Simulation summary

According to r2SCAN+rVV10, Tl2RbCsTe2 [P-3m1, no. 164] has a mean Bader basin volume (Cs) of 39.1 Å³, a mean Bader basin volume (Rb) of 26.6 Å³, a mean Bader basin volume (Tl) of 34.4 Å³ and a mean Bader basin volume (Te) of 49.2 Å³.
At the r²SCAN level, Al3Ru9B8 [P-62m, no. 189] shows a mean Bader basin volume (Ru) of 15.5 Å³, a mean Bader basin volume (Al) of 5.2 Å³ and a mean Bader basin volume (B) of 6.9 Å³.
At the r²SCAN level, Ti2AuS4 [Fd-3m, no. 227] shows a mean Bader basin volume (Au) of 23.2 Å³, a mean Bader basin volume (Ti) of 9.4 Å³ and a mean Bader basin volume (S) of 23.2 Å³.
At the r²SCAN level, Gd2NaF7 [R-3m, no. 166] shows a mean Bader basin volume (Na) of 8.8 Å³, a mean Bader basin volume (Gd) of 14.0 Å³ and a mean Bader basin volume (F) of 15.6 Å³.